compound & symmetry & theory & κ$_L$ (Slack, 300 K) [W/m·K] \\
\hline
CaGa2SnAs4 & I-42m & Slack's formula on r2SCAN+rVV10's elastic constants & 0.6 \\
Cd4MnTe5 & I-4 & Slack's formula on r2SCAN's elastic constants & 0.8 \\
langasite-type Ba$_3$Ga$_3$TaSi$_2$O$_{14}$ & - & Slack's formula on r2SCAN's elastic constants & 3.4 \\
ScInO$_3$ & P6$_3$cm, No. 185 & Slack's formula on r2SCAN's elastic constants & 1.9 \\
Cs2CdSnTe4 & I-42m & Slack's formula on r2SCAN's elastic constants & 0.9 \\
Cd2Ge2AsP3 & C2 & Slack's formula on r2SCAN's elastic constants & 5.97 \\
SrCa2Y6O12 & P-6 & Slack's formula on r2SCAN's elastic constants & 7.0 \\
Zn$_2$GeS$_4$ & I$\bar{4}$2m, No. 121 & Slack's formula on r2SCAN's elastic constants & 5.37 \\